First-principles data

When P on the S site (PS) in Sc<sub>3</sub>Te<sub>2</sub>S<sub>2</sub> (P-1) (1 in 10) is calculated with r2SCAN+rVV10 (remark: doubtful: it includes the strain energy of another functional's geometry), the ΔE<sub>sub</sub> is 1.2 eV.
When Ag substituting for Ru (next to 8 Al, 2 Co, 1 Ni and 3 Ru) in Ru3CoNi2Al6 (Amm2) (1 in 6) is calculated with vdW-DF3-opt2 (remark: doubtful: it includes the strain energy of another functional's geometry), the ΔE<sub>sub</sub> is 1.3 eV.
We ran AM05 on Si on the O site (SiO) (3-fold site) in monoclinic ZrO<sub>2</sub> (P2<sub>1</sub>/c) (1 in 16) (remark: doubtful: it includes the strain energy of another functional's geometry) and found that its ΔE<sub>sub</sub> is 8.8 eV.
When K on the La site (KLa) in LaPd<sub>4</sub>Se<sub>2</sub> (P4<sub>2</sub>/mnm) (1 in 4) is calculated with r2SCAN+rVV10 (remark: doubtful), the ΔE<sub>sub</sub> is 2.7 eV.
When Cd on the Cu site (CdCu) (next to 4 Cu, 2 Fe and 8 Hf) in Hf<sub>4</sub>FeCu<sub>3</sub> (Pmmm) (1 in 12) is calculated with rev-vdW-DF2 (remark: doubtful: it includes the strain energy of another functional's geometry), the ΔE<sub>sub</sub> is 0.9 eV.
When Mg on the Zn site (MgZn) (next to 3 S and 1 Te) in Zn<sub>3</sub>S<sub>2</sub>Te (R3m) (1 in 12) is calculated with r²SCAN, the ΔE<sub>sub</sub> is -1.4 eV.
We ran DFT-LDA on Sr substituting for Mg in Mg2RuH4 (Cmcm) (1 in 16) (remark: doubtful: it includes the strain energy of another functional's geometry) and found that its ΔE<sub>sub</sub> is 0.3 eV.
When Y on the Zr site (YZr) in ZrIrIn<sub>5</sub> (P4/mmm) (1 in 4) is calculated with r²SCAN, the ΔE<sub>sub</sub> is -1.2 eV.
We ran r²SCAN on Pd on the Al site (PdAl) in tau-MnAl (P4/mmm) (1 in 16) and found that its ΔE<sub>sub</sub> is 0.0 eV.
When Br on the O site (BrO) (4-fold site) in orthorhombic LaTiO<sub>3</sub> (Pnma) (1 in 24) is calculated with HSE (remark: doubtful: the cell isn't fully relaxed), the ΔE<sub>sub</sub> is 6.7 eV.
We ran r²SCAN on Zn on the Cd site (ZnCd) in monoclinic H<sub>2</sub>CdO<sub>2</sub> (1 in 6) and found that its ΔE<sub>sub</sub> is -0.4 eV.
When Cd on the Ca site (CdCa) in SrCaRh<sub>2</sub>Ge<sub>2</sub> (P4mm) (1 in 4) is calculated with GGA-PBEsol, the ΔE<sub>sub</sub> is 1.1 eV.